{"formula": "Ta3Re", "sg": "No. 71", "xc": "r2SCAN", "volume per atom [Å3/atom]": 17}